Computed values

bixbyite In2O3 [Ia-3], Mg on In's site next to N on O's site, charge +1, spin 1/2, on the In site with 6 O at a mean 2.19 Å, about C1 symmetry, nucleus: In with 5 O at 2.16 to 2.20 Å and 1 N at 2.27 Å, 2.27 Å from the atom with the most spin by PBEsol on HSE06 geometries -> ¹¹⁵In nuclear quadrupole coupling constant 123 MHz, net spin within the atom's Voronoi cell 0.000 electrons
As vacancy in the interfacial region of pseudomorphic Al₀.₂₅Ga₀.₇₅As on GaAs(001), 9.2 Å into the GaAs from interface 1, site bonded to 4 Ga by HSE06 (remark: one site in one model) -> total spin magnetic moment (q = -1) 0.00 μB, minimum Ga–Ga distance across the vacancy (q = -1) 2.79 angstrom
O vacancy near the interface of a-Al₂O₃ on In₂O₃(001) in the bixbyite (Ia-3) structure, bixbyite In₂O₃, d = 7.2 Å from interface 2, 4 In neighbours by HSE06 (remark: one site in one model; one charge is only metastable; this method missed its lab check; includes rebonding) -> vertical level above valence band of bixbyite In2O3 (charge +1 to 0) 3.19 eV, lattice relaxation energy following the vertical +1 → 0 transition 0.40 eV, vertical level above valence band of bixbyite In2O3 (charge 0 to +1) 2.13 eV, lattice relaxation energy following the vertical 0 → +1 transition 0.66 eV, ΔQ (+1/0) 7.3 amu^½ Å
O vacancy near the interface of SiO2 on Si3N4 (model 2), 3.2 Å deep in the a-SiO₂ layer measured from interface 1, bonded to 2 Si by HISS (remark: one site in one model; a metastable level in HSE06; the same calculation in HSE06 missed its lab check) -> Fermi level above the amorphous Si₃N₄ VBM at which charge states +2 and +1 have equal formation energy 1.33 eV
zinc blende InP [F-43m, #216], Cd substituting for In, lowest formation energy configuration for each q by r²SCAN -> Ω_rel for q = -1 with EF at the valence-band maximum -0.8 Å³, defect relaxation volume in charge state -1 at EF = E_CBM -14.5 Å³, strain derivative of the defect formation energy, dE_f/dε, for biaxial tension in the (001) plane, q = -1, EF at the VBM 3 meV/%, strain derivative of the defect formation energy under uniaxial tension along [110], charge state -1, Fermi level at the VBM 2 meV/%
wurtzite GaN, Fe substituting for Ga neighboring Li substituting for Ga, charge +1, spin 3, about Cs symmetry, nucleus: Ga with 4 N at 1.93 to 1.95 Å, 4.54 Å from the atom with the most spin, mean of 2 alike by HSE06 (remark: may be spin-contaminated; the isotropic part lacks core polarization) -> principal value of A(⁶⁹Ga) closest to zero -16.8 MHz, intermediate-magnitude principal value of the ⁶⁹Ga hyperfine tensor -17.6 MHz, ⁶⁹Ga principal hyperfine coupling constant (largest in magnitude) -17.6 MHz
a-Ga₂O₃, O atom (bonded to 3 Ga; 3.53 Å from the defect) at interstitial H (charge -1; as H on metal; nearest metals Ga at 1.7 Å, Ga at 1.9 Å, Ga at 2.8 Å, Ga at 3.2 Å and Ga at 3.3 Å) by r²SCAN (remark: such values missed their lab check; a learned potential made the glass; usually not the lowest form at this charge) -> ¹⁷O quadrupole coupling constant (C_Q) 6.30 MHz, quadrupolar asymmetry parameter ηQ 0.25
N₂H₄* dissociation to 2 NH₂* on Rh(111) pre-covered with 11.9 F atoms/nm², simulation cell of 1.01 nm² in the surface plane by RPBE//rev-vdW-DF2 -> activation energy from the adsorbed reactant 2.30 eV, transition-state energy relative to that on the clean surface, both referenced to the gas phase 0.67 eV
reaction Al(C2H5)(MeCp)* → Al(C2H5)* + (MeCp)* on Al-terminated D023-ZrAl3(110) by harmonic transition-state theory on RPBE//rev-vdW-DF2 (remark: no saddle, as the path falls straight to the products) -> log₁₀(k_−1/s⁻¹), reverse step, per site with θ = 1 for each reacting adsorbate, T = 300 °C 7.9
Ge-substituted anatase TiO₂ (I41/amd) ([Ge] = 1.8×10²¹ cm⁻³, 6.25% of Ti sites), periodic charge-neutral doping, pristine r2SCAN lattice constants, SOC not included by TASK on r²SCAN geometries (remark: not checked against measurements) -> number of free carriers each dopant contributes to the host bands 0.00
(CH₃)₃CNH₂* dissociating to CH₃C(CH₂)(CH₃)NH₂* + H* on Ru(0001) at 1.9 chd/nm², 1.59 nm² cell, chd: 1,3-cyclohexadiene by rev-vdW-DF2 (remark: this method missed its lab check on clean surfaces' barriers) -> activation energy from the adsorbed reactant 0.65 eV
β-CSi, Pt interstitial, N_defect = 1e20 cm^-3, charge state +2, free-carrier scattering omitted by r²SCAN + T-matrix and Boltzmann transport (remark: this method missed its lab check on dopants that give free carriers; the defect's scattering is probably a little low; may not be converged in the phonon mesh) -> lattice thermal conductivity at 300 K with defect scattering from force-constant changes only (defect mass neglected) 246 W/m-K
α-quartz O₂Si [P3₂21, #154], C substituting for Si neighboring Zr substituting for Si, charge +1, spin 1/2, about C1 symmetry, nucleus: C with 3 O at 1.25 to 1.30 Å, part of the defect, 2.61 Å from the atom with the most spin by HSE06 -> isotropic ¹³C hyperfine coupling constant -0.25 MHz, dipolar ¹³C hyperfine coupling constant T (A∥ = a_iso + 2T) 1.03 MHz, net spin within the atom's Voronoi cell 0.001 electrons
fluorinated m-HfO₂(-111) (18.3 F/nm²), one impact of a neutral 25 eV Ne atom, impinging along the normal, aimed 0.1 Å from the highest Hf, with the line 0.54 Å from an F atom 1.8 Å over the top and 0.10 Å from an Hf atom in the top level, surface at 0 K by r²SCAN molecular dynamics (remark: one trajectory, not a mean) -> kinetic energy of the remaining atoms at the end of the simulation (205 fs) 6.13 eV, potential energy change at the end of the simulation (205 fs) 10.70 eV, energy dissipated by the damping representing the surrounding solid by the end of the 205 fs run 3.97 eV
B3 AlP, Er substituting for Al by r²SCAN with HSE06 band edges (remark: a further charge may be stable) -> stable dopant charge state q (the only one) 0.00 e
SiO2 on the polar faces of GaN, Si atom (bonded to 2 O at 1.64 to 1.67 Å, 1 N at 1.79 Å and 1 Ga at 2.48 Å; 1.4 Å from the defect's centre; 1.1 Å into the amorphous SiO2 from the interface at the N face (000-1) of GaN) at an O vacancy (charge 0; 1.7 Å into the amorphous SiO2 from the interface at the N face (000-1) of GaN) in a stack by HSE06 (remark: one small model of the interface) -> q_Si (IAO, ground state) 1.27 e